orthorhombic RbHg2InSe4 in #23 | LDA | mean electron effective mass 0.20 electron masses
triclinic Na3InI2Cl4 in #2, ε_biax = +3% in the (001) plane | PET-OMAD-S+D3(BJ) (machine-learned potential) | volume 28.4 Å³ per atom
tetragonal Ag2Cu in #140 | EAM (force field) (remark: without LO-TO splitting) | highest zone-center phonon frequency 285 cm⁻¹
SrLaYF8 in C2 | r²SCAN | mean distance from Y to its 8 nearest neighbours 2.285 Å | mean distance from La to its 8 nearest neighbours 2.401 Å
rhombohedral B2NP in #160, ε_biax = +1.5% in the (10-10) plane | WC | volume 9.1 Å³ per atom
MgGa4P4S in R3m | PET-MAD-S 1.6 (machine-learned potential) (remark: without LO-TO splitting) | highest zone-center phonon frequency 417 cm⁻¹
rhombohedral SrMnF6 in #166 | r²SCAN (remark: doubtful) | mean electron effective mass 2.24 electron masses
trigonal ordered MoS0.75Se0.75Te0.5 in #156 | HSE06 | calculated band gap 0.00 eV
monoclinic ordered ZnSnAs1.5Sb0.5 in #5, ε_biax = -0.8% in the (001) plane | PBEsol (remark: without LO-TO splitting) | highest zone-center phonon frequency 238 cm⁻¹
rhombohedral ordered Ge0.75Si0.25 in #160 | GW (G0W0@HSE06) | calculated band gap 1.10 eV
hexagonal VRuNi in #187 | r²SCAN | density of states within about 0.2 eV of the Fermi level 0.898 states/eV per atom | mean Fermi velocity 3.057 10⁵ m/s
cubic Zr6PtAg in #200 | PBEsol | resistivity at 300 K 71.2 μΩ cm